cubic Ag1 Mg1 Sn1 in F$\bar{4}$3m, no. 216 by PBE => decomposition energy (negative if stable) 3 meV atom⁻¹
rhombohedral ordered CsI$_{0.5}$Br$_{2.5}$ in R$\bar{3}$m, no. 166 by r²SCAN+rVV10 => theoretical band gap 2.06 eV
cubic Ag1 I3 K4 in Pm$\bar{3}$m, no. 221 by r²SCAN+rVV10 => average volume per atom 42.5 Å^3/atom
AgAs2O6 in C2/c by r2SCAN => average volume per atom 11.1 Å^3/atom
orthorhombic Hg3 K2 S8 Sn2 in Aea2, no. 41 by r²SCAN+rVV10 => net magnetic moment μ 0.00 μB per atom
orthorhombic Co2 Fe3 in Pnma, no. 62 by PBE => formation enthalpy -0.05 eV per atom
tetragonal Cu4 O3 in I4$_1$/amd, no. 141 by PBE => net magnetic moment μ 0.00 μB per atom
hexagonal La1 Si2 in P6/mmm, no. 191 by r2SCAN => density 4.98 g cm⁻³, decomposition energy (negative if stable) 34 meV atom⁻¹, total DOS at the Fermi energy 0.72 per eV per atom; vs expt.: La1 Si2 (tetragonal, ThSi2 type, I41/amd): density 5 g/cm³
CuAu-ordered AgInSe$_2$ by HSE06 => theoretical band gap 0.73 eV; vs expt.: AgInSe2 (chalcopyrite, I-42d): band gap 1.24 eV (direct)
Cs2InSbCl6 in Fm-3m by r²SCAN+rVV10 => net magnetic moment μ 0.00 μB per atom
Cu3Ti2F14 in P-1 by r²SCAN+U => average volume per atom 16.2 Å^3/atom
double perovskite Sr$_2$NiIrO$_6$ in P2$_1$/c, no. 14 by PBE => net magnetic moment μ 0.00 μB per atom
LaAcMo2N6 in Pc by r²SCAN+D4 => density 8.01 g cm⁻³
triclinic Au1 P1 S4 in P$\bar{1}$, no. 2 by DD-r²SCANH with spin-orbit coupling => bandgap difference (lowest direct − fundamental, DD-r2SCANH) 0.48 eV
La3NF6 in Imm2 by GW (G₀W₀@HSE06) => theoretical band gap 5.23 eV
cubic Gd2 O7 Ti2 in Fd$\bar{3}$m, no. 227 by r²SCAN+U => average volume per atom 12.0 Å^3/atom
Y2MnCo3 in P6/mmm by r2SCAN => density 6.35 g cm⁻³, cohesive energy per atom 4.28 eV per atom, total DOS at the Fermi energy 0.48 per eV per atom
ThO in Fm-3m by r2SCAN => shear modulus μ 83 GPa, Young's modulus of elasticity 215 GPa
rhombohedral F12 K2 Mn3 in R3m, no. 160 by r²SCAN+U (remark: the magnetic order is undecided) => net magnetic moment μ 0.29 μB per atom
hexagonal Al1 B8 Nb2 V1 in P6/mmm, no. 191 by r2SCAN => shear modulus μ 188 GPa, Young's modulus of elasticity 453 GPa
rhombohedral K1 O8 P2 Sb1 in R$\bar{3}$m, no. 166 by r2SCAN => density 3.05 g cm⁻³, cohesive energy per atom 4.82 eV per atom
rhombohedral Co4 Fe3 Ga2 Ni1 in R3m, no. 160 by PBEsol (remark: the magnetic order is undecided) => largest local moment 2.74 Bohr magnetons, magnetic polarization J 1.47 T, absolute value of the spin polarization at E$_F$ 64 %, energetic preference for ferromagnetism over the lowest-lying alternative ordering 4 meV per magnetic atom
MgMnInTe3 in P3m1 by r²SCAN+rVV10 => net magnetic moment μ 0.00 μB per atom
triclinic Mn3 O6 Sb1 in P1, no. 1 by r²SCAN+U => average volume per atom 11.5 Å^3/atom